Simulation summary

Compound  Space group  Theory  Result
delafossite CuRhO2  R-3m  r2SCAN meta-GGA  ΔE(VB1–VB2) 0.44 eV
BaBON  P2_1/c  r2SCAN meta-GGA  Pugh's ratio B/G 2.29; longitudinal elastic wave velocity (v_l) 4.88 km s⁻¹; transverse wave speed c_T 2.56 km s⁻¹; v_m 2.86 km s⁻¹; θ_Debye 346 K; amorphous limit of the lattice thermal conductivity 0.92 W m⁻¹ K⁻¹
Sc2HfPt3Ge3  Amm2  r2SCAN meta-GGA  density of states at the Fermi level with spin-orbit coupling 0.58 per eV per atom
cesium nickel plutonium oxide (Cs2NiPuO6)  C2/m  r2SCAN+U  net magnetic moment μ 0.20 Bohr magnetons per atom